DFT results

r2SCAN+rVV10 gives Ti2GaN [R-3m] an electronic DOS in a window of about ±0.2 eV centered on the Fermi energy of 0.404 states/eV per atom and a mean carrier speed at the Fermi energy of 3.564 10⁵ m/s.

DFT-LDA predicts that MoP2 [C2/m] (at 12 GPa) has an electronic DOS in a window of about ±0.2 eV centered on the Fermi energy of 0.185 states/eV per atom.

rev-vdW-DF2 predicts that BaPt3Ni2 [P6/mmm] has an electronic DOS in a window of about ±0.2 eV centered on the Fermi energy of 0.905 states/eV per atom.

MS1 predicts that BaNa2La [P4/mmm] (on the lattice of BaCa2La) has an electronic DOS in a window of about ±0.2 eV centered on the Fermi energy of 1.814 states/eV per atom and a mean carrier speed at the Fermi energy of 2.184 10⁵ m/s.

optB88-vdW predicts that Cu3Ni3Sn2 [Fmmm] has an electronic DOS in a window of about ±0.2 eV centered on the Fermi energy of 0.551 states/eV per atom.

vdW-DF2 gives RhPtAs [F-43m] an electronic DOS in a window of about ±0.2 eV centered on the Fermi energy of 0.798 states/eV per atom and a mean carrier speed at the Fermi energy of 2.921 10⁵ m/s.

mBEEF predicts that Lu3N2 [P-3m1] (on the lattice of Sc3N2) has an electronic DOS in a window of about ±0.2 eV centered on the Fermi energy of 0.264 states/eV per atom.

DFT-LDA gives MnFe2Pt3 [P4/mmm] (remark: not the ground state) an electronic DOS in a window of about ±0.2 eV centered on the Fermi energy of 1.079 states/eV per atom, a spin polarization near EF of -31.78 % and a maximum local spin moment of 3.551 μ_B.

DFT (r2SCAN) gives Ni2Ga2Al [P-3m1] (-0.5% biaxial strain in the (0001) plane) an electronic DOS in a window of about ±0.2 eV centered on the Fermi energy of 0.241 states/eV per atom, a strain-induced change in total energy of 0.675 meV per atom and a mean in-plane normal stress in the tension-positive convention of -1.654 GPa.

optB88-vdW gives NiAl [Pmmn] an electronic DOS in a window of about ±0.2 eV centered on the Fermi energy of 0.491 states/eV per atom and a mean carrier speed at the Fermi energy of 5.124 10⁵ m/s.

HSE12s predicts that RhSn2 [I4/mcm] has an electronic DOS in a window of about ±0.2 eV centered on the Fermi energy of 0.306 states/eV per atom.

DFT (r2SCAN) predicts that CdAgBi [P63mc] has an electronic DOS in a window of about ±0.2 eV centered on the Fermi energy of 0.356 states/eV per atom, a G_VRH of 5.66 GPa, a Hill-averaged Young's modulus of 16.45 GPa, a C11 of 69.09 GPa, a C12 of 66.19 GPa and a C13 of 43.87 GPa.

DFT (PBEsol) predicts that TiPt2Ni [I-4m2] has an electronic DOS in a window of about ±0.2 eV centered on the Fermi energy of 0.743 states/eV per atom, a mean carrier speed at the Fermi energy of 2.508 10⁵ m/s, an orientationally averaged unscreened plasma frequency of 3.496 eV, an in-plane Drude plasma frequency of 3.021 eV, a free-carrier plasma energy in the c direction of 4.292 eV and an orientationally averaged ρλ figure of merit of 15.71 10⁻¹⁶ Ω m².

LAK predicts that Ti6Ga2C [P4/mmm] has an electronic DOS in a window of about ±0.2 eV centered on the Fermi energy of 0.925 states/eV per atom.

WC predicts that CaAu2AgZn2 [P-3m1] has an electronic DOS in a window of about ±0.2 eV centered on the Fermi energy of 0.325 states/eV per atom.

DFT-LDA predicts that Ti2Al [Immm] has an electronic DOS in a window of about ±0.2 eV centered on the Fermi energy of 0.807 states/eV per atom and a mean carrier speed at the Fermi energy of 2.495 10⁵ m/s.

r2SCAN+rVV10 gives NbMo2Si6 [C222] (+2% biaxial strain in the (001) plane) an electronic DOS in a window of about ±0.2 eV centered on the Fermi energy of 0.265 states/eV per atom, a strain-induced change in total energy of 14.37 meV per atom and a mean in-plane normal stress in the tension-positive convention of 8.007 GPa.

LDA+SOC gives CoPt5Fe2 [I4/mmm] an electronic DOS in a window of about ±0.2 eV centered on the Fermi energy of 0.993 states/eV per atom, a maximum local spin moment of 2.961 μ_B and a maximum absolute local orbital moment of 0.086 μ_B.

mBEEF predicts that WC [Cmcm] has an electronic DOS in a window of about ±0.2 eV centered on the Fermi energy of 0.394 states/eV per atom and a mean carrier speed at the Fermi energy of 7.879 10⁵ m/s.

DFT (r2SCAN) gives AgNb2B6 [P6/mmm] an electronic DOS in a window of about ±0.2 eV centered on the Fermi energy of 0.309 states/eV per atom.

mBEEF gives Ta2P3 [P-6m2] (on the lattice of Mo2P3) an electronic DOS in a window of about ±0.2 eV centered on the Fermi energy of 0.591 states/eV per atom.

DFT-LDA predicts that Cr2MoVN4 [P3m1] has an electronic DOS in a window of about ±0.2 eV centered on the Fermi energy of 0.538 states/eV per atom.

DFT (r2SCAN) gives LaZnAs [P3m1] an electronic DOS in a window of about ±0.2 eV centered on the Fermi energy of 0.061 states/eV per atom.

TPSS predicts that AgSc4Zr [P4/mmm] has an electronic DOS in a window of about ±0.2 eV centered on the Fermi energy of 1.501 states/eV per atom.